Simulation summary

Ba2Mn2O5 [P4/mmm] by SCAN (remark: not the ground state; doubtful: it includes the strain energy of another functional's geometry) => enthalpy of formation -2.57 eV per atom